Simulation summary

Compound; Space group; Case; Functional; Remark; Substitutional energy [eV]
SnCuTi2; P4/mmm; substitutional Pd impurity at the Cu site (PdCu), site fraction 1/8; r2SCAN+SOC; doubtful: it includes the strain energy of another functional's geometry; -0.8
PtIr2; P-3m1; substitutional Ag impurity at the Pt site (AgPt), site fraction 1/9; PET-OMat-S (machine-learned potential); -; 0.8
Pb2IrLiO6; R3; substitutional Ga impurity at the Pb site (GaPb) (site 2 of 2), site fraction 1/8; r2SCAN meta-GGA; -; -1.0
Rh3V; Pm-3m; substitutional Ce impurity at the vanadium site (Ce_V), site fraction 1/8; PET-OMat-S (machine-learned potential); -; -0.3
FeMn2Si; I4/mmm; substitutional Bi impurity at the Si site (BiSi), site fraction 1/8; MACE-MPA-0 (machine-learned potential); -; 3.9
Pt2B; P63/mmc; Ni substituting for Pt, 1 in 16; r2SCAN meta-GGA; -; 0.2
Zn3Cd2MgTe6; Pm; substitutional Hg impurity at the Zn site (HgZn) (site 3 of 3), site fraction 1/12; DFT (PBEsol); -; 0.4
Pd3RuSc4; P4/mmm; substitutional Ni impurity at the Ru site (NiRu), site fraction 1/4; HSE06 hybrid DFT; -; 0.9
NaAuTe; P63/mmc; Zn substituting for Au, 1 in 8; PBEsol+D3(BJ); doubtful: it includes the strain energy of another functional's geometry; 0.3
Nb3MnS6; P6322; Cr substituting for Mn, 1 in 4; r2SCAN+rVV10; doubtful: it includes the strain energy of another functional's geometry; 0.0
MnSc2S4; C2/m; substitutional Au impurity at the Mn site (AuMn), site fraction 1/4; HSE06 hybrid DFT; -; 3.5
YRhH6; R-3m; La substituting for Y, 1 in 8; r2SCAN+D3(BJ); -; -0.5
Pt3Ti2ZrSi3; P3m1; substitutional As impurity at the Si site (AsSi) (site 1 of 3), site fraction 1/12; DFT-LDA; doubtful: it includes the strain energy of another functional's geometry; 1.0
BiIn3Se6; P21/m; Pb substituting for Bi, 1 in 4; MACE-MPA-0+D3(BJ) (machine-learned potential); -; 0.1
HgPbSSe; P3m1; substitutional Ag impurity at the Pb site (AgPb), site fraction 1/9; r2SCAN+SOC; doubtful: it includes the strain energy of another functional's geometry; 1.4
V4NbTi; F-43m; substitutional Zr impurity at the Nb site (Zr_Nb), site fraction 1/4; BLYP; doubtful: it includes the strain energy of another functional's geometry; 0.3